Computed values

Compound & Functional & Theoretical density [g/cc] & Formation energy with respect to competing phases [meV per atom] & Cohesive energy E$_c$ [eV atom⁻¹] & observed \\
\hline
wurtz-stannite Li$_2$CdSiS$_4$ & r2SCAN+rVV10 & 2.88 & -30 & 3.85 & density = 2.88 g/cm³ (orthorhombic, X-ray density) \\